P segregating to the (21-31) twin boundary of hexagonal close-packed Ru, 1 solute atom per 0.93 nm²
functional: DFT-PBEsol
remark: only its sign in r2SCAN was checked against measurements
Rice-Wang strengthening energy per solute atom (positive = strengthening, negative = embrittling), solute in its most stable site on either fracture surface: -1.24 eV

Mg solute atom at the [001] symmetric tilt Σ5 (310) grain boundary in face-centred cubic Cu, 1 solute atom per 0.81 nm²
functional: RPBE
remark: only its sign in r2SCAN was checked against measurements
Rice-Wang strengthening energy per solute atom (positive = strengthening, negative = embrittling), solute in its most stable site on either fracture surface: 0.25 eV

Mg solute atom at the [001] symmetric tilt Σ5 (210) grain boundary in face-centred cubic Ir, 1 solute atom per 0.83 nm²
functional: RPBE
remark: only its sign in r2SCAN was checked against measurements; the fracture surfaces are metastable
Rice-Wang strengthening energy per solute atom (positive = strengthening, negative = embrittling), solute in its most stable site on either fracture surface: -0.94 eV

P-doped Σ9 (114)[1-10] symmetric tilt grain boundary in bcc Mo, 1 solute atom per 0.84 nm²
functional: RPBE
remark: only its sign in r2SCAN was checked against measurements
Rice-Wang strengthening energy per solute atom (positive = strengthening, negative = embrittling), solute in its most stable site on either fracture surface: -1.01 eV

Σ5 (310)[001] symmetric tilt grain boundary in CsCl-type NiAl containing interstitial O, 1 solute atom per 0.78 nm²
functional: DFT-PBEsol
remark: not checked against measurements
Δ(2γ_int) per solute atom in the Rice-Wang model, solute in the as-cleaved position (negative = embrittling): -0.17 eV

Cl incorporated on an interfacial Ru lattice site in a commensurate RuAl(110)/Ti(0001) heterostructure, areal solute density 1/1.26 nm⁻², commensurate 10:18 surface cells, θ = 5.3°, ε(Ti) = -2.2%, -4.2%
functional: DFT-r2SCAN
remark: this method missed its lab check; an idealized interface, with no sites tried inside the Ti; a lower structure may exist; a lower, rearranged form isn't counted; the conductor would break within itself first
change in Griffith work of interfacial separation per solute atom (Rice-Wang, negative if embrittling), solute on the titanium fracture surface: -4.50 eV
solute-induced change in work of separation, with the solute on the Ti side after fracture: -0.57 J/m²

chlorine atom in place of aluminum at the Σ5 [001](210) symmetric tilt grain boundary in L12 Al3Sc, 1 solute atom per 1.12 nm²
functional: RPBE
remark: not checked against measurements
Rice-Wang strengthening energy per solute atom (positive = strengthening, negative = embrittling), solute in its most stable site on either fracture surface: -2.92 eV

Zn-segregated Cu(111)/Ru(0001) coincidence interface, areal solute density 1/0.72 nm⁻², commensurate 13:12 surface cells, θ = 16.1°, ε(Ru) = -2.7%, -2.7%
functional: RPBE
remark: the same calculation in r2SCAN missed its lab check; an idealized interface, with no sites tried inside the Ru; the conductor would break within itself first
change in Griffith work of interfacial separation per solute atom (Rice-Wang, negative if embrittling), solute on the copper fracture surface: -0.05 eV

O segregant at the Al-terminated Cu(111)/α-Al2O3(0001) coincidence interface, area per solute 0.72 nm², supercell with 13:4 surface cells, rotation angle 13.9°, in-plane strains in Al2O3 of -4.2% and -4.2%
functional: RPBE
remark: the same calculation in r2SCAN missed its lab check; an idealized interface, with no sites tried inside the Al2O3; the cell's two interfaces act on each other across the thin layer; the fracture surfaces are metastable
change in Griffith work of interfacial separation per solute atom (Rice-Wang, negative if embrittling), solute on the copper fracture surface: 0.35 eV

Cl_Ni substitutional defect at the coincidence-site interface of NiAl(110) and cubic (3C) SiC(111) with Si termination, area per solute 1.16 nm², supercell with 10:14 surface cells, rotation angle 10.9°, in-plane strains in SiC of 1.4% and -0.6%
functional: DFT-PBEsol
remark: the same calculation in r2SCAN missed its lab check; an idealized interface, with no sites tried inside the SiC; includes a transfer of charge that parted faces wouldn't have
solute-induced change in the work of separation per solute atom in the Rice-Wang model, solute on the SiC side after fracture (negative = embrittling): -3.08 eV

W_Rh at the Σ5 (310)[001] STGB of CsCl-type RhAl, 1 solute atom per 0.84 nm²
functional: RPBE
remark: not checked against measurements
Δ(2γ_int) per solute atom in the Rice-Wang model, solute in the as-cleaved position (negative = embrittling): 1.47 eV

Ta substituting for Ru at the Σ3 (112)[1-10] symmetric tilt grain boundary in CsCl-type RuAl, one solute atom per 0.87 nm²
functional: DFT-PBEsol
remark: not checked against measurements
Rice-Wang strengthening energy per solute atom (positive = strengthening, negative = embrittling), solute in its most stable site on either fracture surface: -1.26 eV